Compound  Space group  Functional  Result
LaTl2KS3  P21/m  r2SCAN+rVV10  pressure derivative of the average refractive index (dn/dP) 83.96 10⁻³ per GPa; maximum acousto-optic figure of merit M2 for longitudinal waves 659.00 10⁻¹⁵ s³/kg; maximum Brillouin figure of merit n⁷p²/(ρv) 3224 10⁻⁹ m² s/kg
Ba10Ge7O3  P-6m2  r2SCAN  volume per atom 30.9 Å³ per atom